compound	case	theory	remark	electronic reaction energy ΔE_r [eV]	reaction free energy ΔG(T = 200 °C, p_i = 1 bar for each gas) [eV]	reaction free energy ΔG(T = 300 °C, p_i = 1 bar for each gas) [eV]	reaction free energy ΔG(T = 400 °C, p_i = 1 bar for each gas) [eV]
reaction Rh(acac)(cod)(g) + 23/4 HCHO(g) → Rh(s) + 27/4 CH2CO(g) + CO(g) + 17/4 CH4(g)	acac: acetylacetonate, cod: 1,5-cyclooctadiene	RPBE//rev-vdW-DF2	this method missed its lab check, putting depositions too far uphill	0.10	-4.80	-5.71	-6.62